compound; space group; functional; valence-band separation Ev1 − Ev2 [eV]
Y4Hf3O12; P-1; DFT (r2SCAN); 0.00
CaAgVO4; Pnma; DFT (r2SCAN); 0.00
Ca₆Mg₅Al₂Si₁₁O₃₆; P1; DFT (r2SCAN); 0.08
apatite-type Sr₅(PO₄)₃Br; -; DFT (r2SCAN); 0.00
Cs2P3Se6; P21/c; r2SCAN+rVV10; 0.00
C₁₀H₈O₂; P1̄; r2SCAN+rVV10; 0.01
Ba2Hf3O8; C2/m; DFT (r2SCAN); 0.01
SrCd(SeO₃)₂; P2₁/c; DFT (r2SCAN); 0.00
Tl₂SeBr₂Cl₄; I4/m; r2SCAN+rVV10; 0.09
CaSeF6; R-3; DFT (r2SCAN); 2.18
TlBi₂InO₆; R3; DFT (r2SCAN); 0.04
Sn₂TeS₆; P3̄1m; r2SCAN+rVV10; 1.11